Simulation summary

compound	space group	method	result
Sb1 Sn1 Te1	P-3m1	r2SCAN	energy above competing phases 3 meV/atom; states at Fermi level 0.02 per eV per atom
MgBeS2	I-42d	r2SCAN	density 2.23 g/cm³; energy above competing phases 63 meV/atom; cohesive energy 4.24 eV/atom